First-principles data

| crystal | symmetry | case | functional | result |
|---|---|---|---|---|
| perovskite-type RbNbO3 | Amm2 | -2.4% uniaxial strain along [001] | rev-vdW-DF2 | strain energy per atom 3.282 meV/atom; tension-positive uniaxial stress -3.339 GPa |
| NaCl-type silver(I) chloride | - | +2.4% biaxial strain in the (111) plane, other dimensions held | MACE-MPA-0 (machine-learned potential) | strain energy per atom 6.809 meV/atom; mean biaxial stress (tension positive) 1.944 GPa |
| PbSi3C4 | P3m1 | +1.5% uniaxial strain along [11-20], other dimensions held | GFN1-xTB (tight binding) | strain energy per atom 2.916 meV/atom; tension-positive uniaxial stress 4.877 GPa |
| BaFe2Al9 | P6/mmm | -1.5% biaxial strain in the (0001) plane | GGA-PBE | strain energy per atom 4.047 meV/atom; mean biaxial stress (tension positive) -2.462 GPa |